Calculated properties

With a mean-field microkinetic model on rev-vdW-DF2 (worse than guessing on published processes), we obtain for thermal ALD of cobalt on Co(0001) with CoCl2 as the precursor and 1,3-cyclohexadiene as the co-reactant (doses: 10 Pa for 2 s then 100 Pa for 10 s, with 5 s purges, chd: 1,3-cyclohexadiene) (remark: this model missed its lab check; growth may be false or begin too cold, as the functionals may put it too far downhill; saturation is unsure, as dense layers rebuild the surface; no growth of Co, with solid C favoured; not yet steady; a gap in growth may be false, as a full layer can jam in the model) a net growth per cycle (GPC) of Co at 400 °C of 0.053 atoms/nm².